Calculated properties

Crystal & Space group & Method & Result \\
\hline
Gd$_{2}$TeS$_{2}$ & P$\bar{3}$m1 & r²SCAN+rVV10 & electron density of states mass 2.0 m_e; effective density of conduction states at 300 K 7.2e+19 per cm³; distance to the next conduction band of its spin 0.04 eV; hole mass 0.55 m_e; hole density of states mass 0.50 m_e; effective density of valence states at 300 K 9e+18 per cm³ \\
CdNbO$_{3}$F & P2$_{1}$/m & r2SCAN meta-GGA & electron density of states mass 2.7 m_e; effective density of conduction states at 300 K 1.1e+20 per cm³; distance to the next conduction band 0.11 eV; hole mass 4.7 m_e; hole density of states mass 12 m_e; effective density of valence states at 300 K 9.9e+20 per cm³ \\